First-principles data

According to PBEsol, Ga₄Al₂PSb₅ (space group R3, No. 146) has a calculated E_gap of 0.0 eV.
According to r²SCAN, a (001)-oriented surface of K₂HgSnSe₄ (space group I-42m, No. 121) (10.4 Å thick) (remark: doubtful: the gap is so narrow that the bands may be crossed or inverted) has a calculated E_gap of 0.1 eV. Experimentally, bulk K2HgSnSe4 (tetragonal) has a band gap of 2.01 eV.
According to r2SCAN+D3(BJ)+SOC, Mg₄La₄ZnCd₃In₄ (space group P-43m, No. 215) has a calculated E_gap of 0.0 eV.
At the HISS+SOC level, a (010)-oriented slab of CsRbTlBi (thickness ≈ 9 Å, indices referred to the ordered cell) shows a calculated E_gap of 0.0 eV.